With HSE06 on r²SCAN geometries, we obtain for an O atom (bonded to 1 In, 1 Ga and 2 Zn; 3.21 Å from the defect) at interstitial H (charge +1; as a hydroxyl; nearest metals Ga at 2.3 Å, Zn at 2.6 Å, Zn at 2.7 Å, Ga at 2.9 Å and In at 3.1 Å) in low-density amorphous InGaZnO₄ (5.53 g/cm³) (remark: such values missed their lab check; a learned potential made the glass) a quadrupole coupling C_Q of ¹⁷O of -4.00 MHz.